First-principles data

PBEsol run on CoPt6In (Pmmm), ruthenium atom occupying a cobalt lattice site (Ru_Co), 1/4 substitution (remark: doubtful) finished: net spin moment of the cell = 2.883 μB
r²SCAN+D4 run on SrB2S4 (Cc), chlorine atom occupying a sulfur lattice site (Cl_S) (site 2 of 4), 1/24 substitution finished: net spin moment of the cell = 1 μB, largest spin moment on one atom = 0.266 μB
optB88-vdW+U run on VGaO3 (P63/mmc), indium atom occupying a gallium lattice site (In_Ga), 1/8 substitution finished: net spin moment of the cell = 16 μB, largest spin moment on one atom = 1.947 μB
PBEsol run on BeCu2I4 (I-42m), magnesium atom occupying a copper lattice site (Mg_Cu), 1/10 substitution finished: net spin moment of the cell = 0.926 μB, largest spin moment on one atom = 0.325 μB
PBEsol run on Na2ZnO2 (P21/c), neutral sodium-site vacancy (V_Na) (site 1 of 2), supercell of 40 atoms (remark: doubtful: the moment doesn't fit the electron count, so bands are partly filled on this k-mesh) finished: net spin moment of the cell = 0.618 μB, largest spin moment on one atom = 0.112 μB
PBEsol+D3(BJ) run on Ga2Al5P4As3 (P1), neutral Al vacancy (site 5 of 5), 28-atom cell (remark: doubtful: the moment doesn't fit the electron count, so bands are partly filled on this k-mesh) finished: net spin moment of the cell = 0.666 μB, largest spin moment on one atom = 0.077 μB
PBEsol run on Rb3RhF6 (P-1), neutral fluorine-site vacancy (V_F) (site 1 of 3), supercell of 30 atoms finished: net spin moment of the cell = 1 μB, largest spin moment on one atom = 0.583 μB
mBEEF run on ZnO (P3m1), neutral zinc-site vacancy (V_Zn) (site 1 of 6), supercell of 36 atoms (remark: doubtful: the moment doesn't fit the electron count, so bands are partly filled on this k-mesh) finished: net spin moment of the cell = 1.742 μB, largest spin moment on one atom = 0.335 μB
r²SCAN+rVV10 run on β-SeO2 (Pmc21), V substituting for Se (site 2 of 2), 1 in 8 finished: net spin moment of the cell = 1 μB
r2SCAN run on RbCl (R3m), barium atom occupying a rubidium lattice site (Ba_Rb) (site 1 of 2), 1/14 substitution (remark: doubtful: the moment doesn't fit the electron count, so bands are partly filled on this k-mesh) finished: net spin moment of the cell = 0.666 μB, largest spin moment on one atom = 0.012 μB
AM05 run on Na4Ag2PSb (Amm2), Si substituting for Sb, 1 in 4 finished: net spin moment of the cell = 0.919 μB, largest spin moment on one atom = 0.125 μB
LDA run on In2Al4P5Sb (P3m1), neutral interstitial aluminum (Al_i), supercell of 36 atoms (remark: doubtful) finished: net spin moment of the cell = 0.311 μB, largest spin moment on one atom = 0.039 μB
r2SCAN run on LiNbO3-type ZnTiO3, manganese atom occupying a zinc lattice site (Mn_Zn), Mn doping level: 12.5% finished: net spin moment of the cell = 5 μB, largest spin moment on one atom = 4.423 μB
PBEsol run on BeCdO2 (I-42d), N substituting for O, 5% N finished: net spin moment of the cell = 1 μB, largest spin moment on one atom = 0.453 μB
LDA run on SrAl2P2 (P63/mmc), neutral aluminum antisite on the phosphorus site (Al_P), supercell of 40 atoms (remark: doubtful: the moment doesn't fit the electron count, so bands are partly filled on this k-mesh) finished: net spin moment of the cell = 1.054 μB, largest spin moment on one atom = 0.079 μB
HLE17 run on YInO3 (P63cm), Cd substituting for Y (site 2 of 2), 1 in 6 finished: net spin moment of the cell = 1.016 μB, largest spin moment on one atom = 0.136 μB
r2SCAN run on SiO2 (C2/c), bromine atom occupying an oxygen lattice site (Br_O) (site 1 of 3), Br doping level: 8.33% finished: net spin moment of the cell = 1 μB, largest spin moment on one atom = 0.145 μB
LDA run on Li2O (P42/mnm), phosphorus atom occupying an oxygen lattice site (P_O), 1/8 substitution (remark: doubtful) finished: net spin moment of the cell = 0.500 μB, largest spin moment on one atom = 0.192 μB
PBEsol run on In3Al4N7 (Imm2), carbon atom occupying a nitrogen lattice site (C_N) (next to 3 Al and 1 In), 1/14 substitution (remark: doubtful: the moment doesn't fit the electron count, so bands are partly filled on this k-mesh) finished: net spin moment of the cell = 0.875 μB, largest spin moment on one atom = 0.292 μB
r2SCAN run on La3AgSnSe7 (P63), iodine atom occupying a selenium lattice site (I_Se) (site 2 of 3), 1/14 substitution (remark: doubtful: the moment doesn't fit the electron count, so bands are partly filled on this k-mesh) finished: net spin moment of the cell = 0.884 μB, largest spin moment on one atom = 0.136 μB
BEEF-vdW run on CoPt3 (Pm-3m), palladium atom occupying a cobalt lattice site (Pd_Co), 1/8 substitution (remark: doubtful) finished: net spin moment of the cell = 21.7 μB
TASK run on CsSnSb (P63mc), silicon atom occupying an antimony lattice site (Si_Sb), 1/8 substitution finished: net spin moment of the cell = 1 μB, largest spin moment on one atom = 0.144 μB
HSE12s run on α-CuInSe2, ruthenium atom occupying an indium lattice site (Ru_In), 1/8 substitution finished: net spin moment of the cell = 1 μB, largest spin moment on one atom = 1.056 μB
rVV10 run on ordered W0.25Mo0.75S0.25Se1.75 (Pm), antimony atom occupying a molybdenum lattice site (Sb_Mo) (site 1 of 3), 1/12 substitution (remark: doubtful) finished: net spin moment of the cell = 0.096 μB, largest spin moment on one atom = 0.020 μB